First-principles data

ZrNb2Si2 [P4/mbm, No. 127]
functional: BEEF-vdW
cell volume per atom: 16.8 Å³ per atom

Fr2MoCuI6 [Fm-3m]
functional: r2SCAN
remark: not the ground state
cell volume per atom: 38.4 Å³ per atom

Sr4Bi2O [I4/mmm, No. 139]
functional: AM05
cell volume per atom: 31.2 Å³ per atom

V4Pd [Fmmm, No. 69]
functional: PET-OMat-S (machine-learned potential)
cell volume per atom: 13.8 Å³ per atom

Cr2S3Se [P3m1, No. 156], at 8 gigapascals
functional: r2SCAN+D3(BJ)
cell volume per atom: 14.9 Å³ per atom

Sn7Si [R3m, No. 160], -0.75% equibiaxial strain in (11-20)
functional: PBEsol
cell volume per atom: 32.6 Å³ per atom

C3BrN [P2_1/m, No. 11], at 1 gigapascals
functional: r2SCAN+rVV10+SOC
cell volume per atom: 16.9 Å³ per atom

L21 Co2FeAl
functional: SevenNet-l3i5 (machine-learned potential)
cell volume per atom: 11.6 Å³ per atom

Ba2MgIn3 [Cm]
functional: r2SCAN+SOC
cell volume per atom: 33.0 Å³ per atom

HgSnBiAs [I2_12_12_1, No. 24]
functional: r2SCAN
cell volume per atom: 33.1 Å³ per atom

Zr2CoNi [P21/m], at 4 GPa
functional: HSE06
cell volume per atom: 15.7 Å³ per atom

Zn2Hg2STe3 [R3m, No. 160]
functional: PBEsol
cell volume per atom: 28.8 Å³ per atom